Compound	Space group	Case	Functional	Remark	Result
CoNiSn4	R-3m	-	GGA-PBEsol	-	volume per atom 19.4 A^3/atom
InGa2BP4	#160	(0001) plane strained biaxially by +1%, remaining dimensions unchanged	PET-OMat-S (machine-learned potential)	-	min. optical phonon freq. at Γ (imag. as negative) 51.10 cm-1
layered LiNbO2	-	biaxially strained by +2% in the (10-10) plane	HISS	without LO-TO splitting	top zone-centre optical mode 742 cm-1
GeC	#187	(0001) plane strained biaxially by -3%, remaining dimensions unchanged	r²SCAN	without LO-TO splitting	top zone-centre optical mode 951 cm-1
tantalum hafnium indium carbide (TaHfInC)	#164	in the unit cell of TaNbInC	HSE	-	calculated band gap 0.00 eV
Ta3Cr5	P4/mmm	-	r²SCAN	-	calculated density 12.03 g cm⁻³; average nearest-neighbor distance 2.572 Å; lattice parameter along the a axis 3.011 Å; unit-cell parameter c 12.23 Å; ⟨dNN⟩ (Ta site, 8-fold coordination) 2.663 Å
Ir4As4Te3Se	#146	-	TPSS	doubtful: it includes the strain energy of another functional's geometry	alloy formation enthalpy from the P213 parent compounds IrAsTe and IrAsSe 17.21 meV/atom
titanium tantalum carbide (TiTa3C2)	#156	-	SevenNet-0 (machine-learned potential)	doubtful: the cell is unstable against strain in DFT	GH 74.52 GPa; E_VRH 200.5 GPa; single-crystal elastic constant C11 342.3 GPa; single-crystal elastic constant C12 140.9 GPa; single-crystal elastic constant C13 157.9 GPa; single-crystal elastic constant C33 346.0 GPa
intermetallic RuIr3	#221	-	PET-OMAD-S (machine-learned potential)	-	ΔHf -0.02 eV/atom
alpha-Bi2SeO5	Aem2	-1.6% biaxial strain in the (100) plane	LDA	-	calculated band gap 2.83 eV
magnesium vanadium oxide (Mg2VO4)	#12	-	HSE	doubtful	electron effective mass m* 4.87 m_0
intermetallic NbAuAl	#187	-	LDA	-	volume per atom 16.3 A^3/atom
rubidium potassium sodium bromide (RbK2NaBr4)	#10	-	HSE03	-	calculated direct gap Eg,dir 5.102 eV
hexagonal Be3N2	-	-	r²SCAN	without LO-TO splitting	top zone-centre optical mode 1123 cm-1
Pt2P3N	#4	-	MACE-MPA-0 (machine-learned potential)	-	ΔHf -0.32 eV/atom
CaLa2AuAl3Ge2	#38	-	GGA-PBEsol	-	volume per atom 21.8 A^3/atom